DFT results

DFT (PBEsol) run on 4H-SiC, substitutional scandium on the carbon site, 4H, C(h) site, q = +1, Sc off-site in an interstitial-vacancy-like geometry (remark: from a small supercell, whose images affect the defect strongly) finished: distance r(Sc–C) to the 2 nearest C atoms adjacent to Sc or to its site before relaxation = 2.18 Å, Sc–C stretching force constant for the 2 nearest C atoms among the neighbors of Sc and of its initial site = 7.8 eV/Å², distance r(Sc–Si) to the nearest Si (counting atoms neighbouring Sc or its initial position) = 2.25 Å, stretching constant k(Sc–Si) for the nearest Si among atoms neighboring Sc or its starting site = 15.8 eV/Å², Sc–Si distance for the 2nd to 3rd nearest Si atoms among the neighbors of Sc and of its initial site = 2.36 Å, spring constant for stretching between scandium and each of the 2nd through 3rd closest silicon atoms adjacent to it or to its initial position = 12.0 eV/Å²